DFT results

Within rev-vdW-DF2, neutral antisite Te on the Ge sublattice (6-fold site) in ordered GeS₀.₅Te₀.₅ [No. 160] (28-atom supercell, referenced to the pure elements) is found to have an E_f of 1.51 eV.
CoNiSi₄ [No. 141] was studied in rev-vdW-DF2, where its DOS near EF (about ±0.4 eV) equals 0.192 states/eV per atom.
Within PBE, the (11-20) surface of In3PSb2 [P3m1] (6.7 Å film) (remark: doubtful: it includes the strain energy of another functional's geometry) is found to have a surface energy σ of 0.41 J m⁻².
Within PBE, a (001) thin film of tantalum carbide (around 11 angstroms thick, outermost tantalum swapped out for titanium) is found to have a DOS near EF (about ±0.2 eV) of 0.401 states/eV per atom.
Within PET-OMat-S (machine-learned potential), the (001) surface of Ti3O5 [Cmcm] (14.9 Å film) is found to have a surface energy σ of 0.97 J m⁻².
Within MACE-MPA-0 (machine-learned potential), the (110) chalcopyrite silver gallium sulfide surface (6.1 Å slab) is found to have a surface energy σ of 0.38 J m⁻².
zinc-blende Si₀.₅Ge₀.₅ was studied in revTPSS, where its theoretical band gap equals 0.51 eV. Experiment gives Si0.5Ge0.5 (alloy, amorphous) an optical gap of 1.43 eV (film, hydrogenated a-Si,Ge:H, about 50 at.% Ge, magnetron sputtered, Tauc plot).
Within PET-OMat-S (machine-learned potential), SnPbGe₂Si₂₀ [No. 1] is found to have a bulk modulus B0 of 76 GPa.
Within MS2, Ga₂PN [No. 12] is found to have a theoretical band gap of 0.00 eV.
the (11-20) Ni₂AsBi surface [No. 187] (5.7 Å slab) was studied in PBE, where its DOS near EF (about ±0.2 eV) equals 0.762 states/eV per atom.
Within PBEsol, a neutral Ti monovacancy (site 3 of 4) in Ti₆CN₅ [No. 10] (24-atom simulation cell) is found to have an average displacement of first-nearest-neighbor atoms away from the defect site of 0.060 angstrom and a maximum change in position of a host atom of 0.084 angstrom.
A free-standing 2D crystal of NiO₈ICl [No. 146] (1 layer thick) was studied in r2SCAN+rVV10 (remark: doubtful), where its valence band maximum below the vacuum level equals 8.62 eV.
The (010) surface of VO2 [Pnma] (3.8 Å film) was studied in PBE+U, where its net spin moment equals 0.33 μB per atom.
Within r²SCAN, a neutral Si monovacancy (site 2 of 6) in SnGeSi₁₀ [No. 8] (36-atom simulation cell) (remark: doubtful) is found to have a net spin magnetisation per cell of 0.248 μB and a largest local spin magnetic moment μ_spin of 0.050 μB.
A neutral Hf monovacancy in ordered Hf₀.₅Ti₀.₅O₂ [No. 26] (24-atom simulation cell) was studied in PBEsol, where its net spin magnetisation per cell equals 2 μB.
Within HSE06, a sheet of Sb2Se2Te [R3m] (2 layers) (remark: doubtful) is found to have a valence band maximum below the vacuum level of 4.70 eV.